rev-vdW-DF2 gives EtNH2 adsorbed on bare Ir(111) (molecular adsorption, coverage 0.98 nm⁻²) a shortest bond from adsorbate N to surface Ir of 2.16 Å.